{"compound": "beta-gallium sesquioxide", "space_group": "C2/m", "system": "F_O, charge +1, on the O site with 3 Ga at 1.84 to 1.94 Å, atom: O with 4 Ga at 1.90 to 2.06 Å, 2.7 Å from the defect", "method": "PBEsol ΔSCF on r2SCAN geometries", "remark": "such values missed their lab check", "O 1s XPS chemical shift vs. the equivalent site in the defect-free crystal [eV]": 0.62, "ΔE_B(O 1s) relative to the perfect-crystal O site average [eV]": 0.73}
{"compound": "the reaction MoCp2* + H* → Mo(Cp)* + CpH* on Si-terminated tetragonal MoSi2(112)", "method": "rev-vdW-DF2", "remark": "this method puts whole depositions too far uphill", "energy change of the surface reaction, each species adsorbed on its own [eV]": -2.16}
{"compound": "breaking of the Si-O bond in a cluster model of SiO2, Si(OSiH3)(OH)2-OSiH3, on reaction with HF2⁻ in the aqueous phase", "system": "3 further explicit waters, etchant at 1 mol/L, associative path", "method": "r2SCAN-D4/SMD//B3LYP-D4", "remark": "this method missed its lab check; in ωB97M-V/SMD it lies below a neighboring minimum, so is no barrier from that side; the vibrations don't confirm a saddle", "ΔG(separated reactants → TS2) at 25 °C (H transfer) [kJ mol⁻¹]": 27.9}
{"compound": "4H-carborundum", "space_group": "P63mc", "system": "Cl_C, 4H polytype, charge +2, spin 1/2, on the hexagonal site of C, about Cs symmetry, nucleus: C with 4 Si at 1.83 to 1.90 Å, 1.83 Å from the atom with the most spin, mean of 2 alike", "method": "r2SCAN on HSE06 geometries", "remark": "in a test radical the isotropic part was over 25% off the all-electron value", "¹³C isotropic hyperfine parameter a_iso [MHz]": 18.7, "dipolar part of the ¹³C hyperfine interaction, (A∥ − A_iso)/2 [MHz]": 2.40}